DFT-r2SCAN gives Y4NSe2S (space group P2/m, #10) a single-crystal elastic constant C46 of 21.5 GPa.